{"formula": "Ga₂Se₅", "sg": "C2/m, monoclinic", "xc": "HSE06 + SOC", "intrinsic electrical conductivity in the most conductive direction divided by the relaxation time at 900 K [×10¹⁸ per Ω m s]": 0.00028, "σ2/τ (undoped, 900 K) [×10¹⁸ per Ω m s]": 9.1e-05, "smallest eigenvalue of the σ/τ tensor at zero doping and 900 K [×10¹⁸ per Ω m s]": 3.3e-05}